DFT results

At the GGA-PBEsol level, the Se<sub>Cl</sub> defect in PbFCl-type CaHCl (site fraction 1/16) shows a net spin moment of the cell of 1 μB and a largest spin moment on one atom of 0.470 μB.

According to GGA-PBEsol, the Vac<sub>Zn</sub><sup>0</sup> defect in TiNi<sub>9</sub>Zn<sub>2</sub> in P4/mmm, no. 123 (48-atom host supercell) (remark: doubtful) has a net spin moment of the cell of 10.65 μB.

According to mTASK, the Fe<sub>Pt</sub> defect in 1T-PtS<sub>2</sub> (dopant: Fe, 5.56%) (remark: doubtful: the moment doesn't fit the electron count, so bands are partly filled on this k-mesh) has a net spin moment of the cell of 1.488 μB and a largest spin moment on one atom of 2.115 μB.

At the r²SCAN level, the Ta<sub>Zr</sub> defect (site 2 of 2) in Y<sub>4</sub>Zr<sub>3</sub>O<sub>12</sub> in P-1, no. 2 (site fraction 1/6) shows a net spin moment of the cell of 1 μB and a largest spin moment on one atom of 0.369 μB.

According to LDA, the Vac<sub>Ca</sub><sup>0</sup> defect in CaTlTeI in R3m, no. 160 (28-atom host supercell) (remark: doubtful: the moment doesn't fit the electron count, so bands are partly filled on this k-mesh) has a net spin moment of the cell of 0.956 μB and a largest spin moment on one atom of 0.089 μB.

At the mBEEF level, the Rb<sub>Sr</sub> defect in SrIn<sub>2</sub>SnO<sub>6</sub> in R3, no. 146 (site fraction 1/4) shows a net spin moment of the cell of 0.999 μB and a largest spin moment on one atom of 0.149 μB.

At the PBEsol+SOC level, the O<sub>F</sub> defect (next to 1 Na and 2 Y) in NaLiY<sub>2</sub>F<sub>8</sub> in Cmcm, no. 63 (site fraction 1/16) shows a net spin moment of the cell of 1 μB, a largest spin moment on one atom of 0.670 μB and a largest orbital moment on one atom, in size of 0.000 μB.

According to GGA-PBEsol, a neutral O vacancy (site 3 of 4) in Na4CoO4 in P-1 (36-atom cell) (remark: not the ground state) has a net spin moment of the cell of 18 μB and a largest spin moment on one atom of 2.858 μB.